We ran ωB97M-V//ωB97X-D3(BJ) on gaseous Mo(NH2)2⁻ (anion of: diamidomolybdenum) and found that its spin multiplicity of the ground state is 4.
When gaseous LaBr⁻ (anion of: lanthanum monobromide) is calculated with ωB97M-V//ωB97X-D3(BJ), the spin multiplicity of the ground state is 2.
When gaseous Ag(N2)⁻ (anion of: (dinitrogen)silver) is calculated with ωB97M-V//ωB97X-D3(BJ), the spin multiplicity of the ground state is 1.
We ran ωB97M-V//ωB97X-D3(BJ) on gaseous MoH(CO)5⁺ (cation of: pentacarbonylhydridomolybdenum) and found that its spin multiplicity of the ground state is 1.
We ran ωB97M-V//ωB97X-D3(BJ) on gaseous Zn(Me-amd)⁺ (cation of: (N,N'-dimethylacetamidinato)zinc) and found that its spin multiplicity of the ground state is 1.
When gaseous BCl2 is calculated with ωB97M-V//PBE0-D3(BJ), the ground-state spin multiplicity is 2.
We ran ωB97M-V//ωB97X-D3(BJ) on gaseous Mn(O2CH) (name: (formato)manganese) and found that its spin multiplicity of the ground state is 7.
When gaseous Rh(SiH3)⁺ (rearranged, cation of: (silyl)rhodium) is calculated with ωB97M-V//ωB97X-D3(BJ), the spin multiplicity of the ground state is 2.
We ran ωB97M-V//ωB97X-D3(BJ) on gaseous Bi(NMe2)⁺ (cation of: (dimethylamido)bismuth) and found that its spin multiplicity of the ground state is 2.
We ran ωB97M-V//ωB97X-D3(BJ) on gaseous RuHF4 and found that its ground-state spin multiplicity is 4.
We ran ωB97M-V//ωB97X-D3(BJ) on gaseous IrBr(CO)⁻ (anion of: bromo(carbonyl)iridium) and found that its spin multiplicity of the ground state is 2.
We ran ωB97M-V//ωB97X-D3(BJ) on gaseous W(CO)2(PH3)⁻ (anion of: dicarbonyl(phosphine)tungsten) and found that its spin multiplicity of the ground state is 2.
When gaseous TaMeCl2⁺ (cation of: dichloro(methyl)tantalum) is calculated with ωB97M-V//ωB97X-D3(BJ), the spin multiplicity of the ground state is 2.
We ran ωB97M-V//ωB97X-D3(BJ) on gaseous CoH(CO)2⁺ (cation of: dicarbonylhydridocobalt) and found that its spin multiplicity of the ground state is 2.
We ran ωB97M-V//ωB97X-D3(BJ) on gaseous SbH2⁻ (anion of: antimony dihydride) and found that its spin multiplicity of the ground state is 1.
When gaseous TaCl3 is calculated with ωB97M-V//PBE0-D3(BJ) (remark: spin-contaminated; a ground state's spin is unsure), the ground-state spin multiplicity is 1.
We ran ωB97M-V//ωB97X-D3(BJ) on gaseous IrH2⁺ (cation of: iridium dihydride) and found that its spin multiplicity of the ground state is 3.
When gaseous SnF(NH2)2⁺ (cation of: diamidofluorotin) is calculated with ωB97M-V//ωB97X-D3(BJ), the spin multiplicity of the ground state is 1.
When gaseous TiF2(NH2)⁻ (anion of: amidodifluorotitanium) is calculated with ωB97M-V//ωB97X-D3(BJ) (remark: a ground state's spin is unsure; spin-contaminated), the spin multiplicity of the ground state is 1.
We ran ωB97M-V//ωB97X-D3(BJ) on gaseous Mo(NtBu)Me2 (name: (tert-butylimido)dimethylmolybdenum) and found that its spin multiplicity of the ground state is 3.
We ran ωB97M-V//ωB97X-D3(BJ) on gaseous AsS2⁺ (rearranged, cation of: arsenic disulfide) and found that its spin multiplicity of the ground state is 1.
We ran ωB97M-V//ωB97X-D3(BJ) on gaseous IrO2 (name: iridium dioxide) and found that its spin multiplicity of the ground state is 2.
When gaseous OsI2⁻ (anion of: osmium diiodide) is calculated with ωB97M-V//ωB97X-D3(BJ), the spin multiplicity of the ground state is 4.
When gaseous In(NH2)2⁻ (anion of: diamidoindium) is calculated with ωB97M-V//ωB97X-D3(BJ), the spin multiplicity of the ground state is 1.